Calculated properties

At the r2SCAN level, Cr2FeRuN (P4/mmm) shows a calculated E_gap of 0.00 eV.
At the r2SCAN level, a 2D sheet of Fe2SeTe shows a maximum spin magnetic moment on a single atom of 3.140 μB.